## HfZrTiSnS8, two-dimensional structure
PBE results
electron effective mass: 0.42 m_e

## lithium tantalum niobium oxide (Li2TaNbO6) (space group R3, no. 146)
PBE results
remark: doubtful
electron effective mass: 1.41 m_e

## Sb4Se3Te3 (space group Pm, no. 6), two-dimensional structure, layer count 1
PBE results
electron effective mass: 0.11 m_e

## tantalum molybdenum oxide (Ta2MoO8), two-dimensional structure
PBE results
electron effective mass: 1.18 m_e